First-principles data

## orthorhombic Sc2YSe4 (Cmcm)
r2SCAN results
nearest-neighbour bond length d(Sc–Se): 2.67 Å
nearest-neighbour bond length d(Y–Se): 2.85 Å